First-principles data

1. first-order saddle point on the gas-phase ligand-exchange pathway from ReF6 + AlH3 to ReHF5 + AlH2F, doublet (S = 1/2) path, step 2 of 2: ωB97X-D3(BJ) Al-F distance (bond that the reaction forms) 1.73 Å, Al-F Mayer bond order (bond that the reaction forms) 0.78
2. pristine monoclinic WO3(001), etch step CH2F2(g) → CH2F (on 1 O) + F (on 1 W) (CH2F2 breaking its C-F bond), A = 1.08 nm² per surface cell: transition-state theory on HSE06-D3(BJ)//r2SCAN+rVV10 (remark: not checked against measurements) log10 of the rate of crossing the barrier in s⁻¹ (from the gas at 1 Torr, per free site, 25 °C) -22.8, log10 of the rate of crossing the barrier in s⁻¹ (from the gas at 1 Torr, per free site, 250 °C) -12.7, log10 of the rate of crossing the barrier in s⁻¹ (from the gas at 1 Torr, per free site, 600 °C) -7.1, log10 of the rate constant of crossing the barrier in s⁻¹ (from the adsorbed state, 25 °C) -18.9, log10 of the rate constant of crossing the barrier in s⁻¹ (from the adsorbed state, 250 °C) -5.8, log10 of the rate constant of crossing the barrier in s⁻¹ (from the adsorbed state, 600 °C) 1.2
3. amorphous phase of In-Ga-Zn-O with 2:1:3 cation stoichiometry, H atom (neighbours Zn at 1.66 Å (which has 2 O), In at 1.79 Å (5 O); nearest O at 2.62 and 2.64 Å) at an O vacancy with one H 3.0 Å away (charge 0; as H on metal; the missing O was bonded to 2 In and 2 Zn; the metals nearest to the vacant site are In at 1.8 Å, Zn at 2.1 Å, Zn at 2.1 Å, Zn at 2.5 Å and Zn at 3.4 Å): r2SCAN meta-GGA (remark: a learned potential made the glass; the structure isn't a minimum in HSE06; this form is never the stable one in HSE06) net s spin on the atom (in its PAW sphere) 0.005 electrons
4. clean GaSb (110) facet, reaction Zn(C2H5)2(g) → ZnC2H5* + C2H5* (dissociative adsorption; ZnC2H5 goes to the Sb atom and C2H5 to the Ga atom) at two bonded surface atoms (bare Ga and bare Sb), lateral cell area of 1.58 nm²: ωB97M-V//r2SCAN+rVV10 (remark: not checked against measurements) adsorption energy before reaction (negative if bound) -0.88 eV, reaction energy (from the separated reactants to the product) -1.46 eV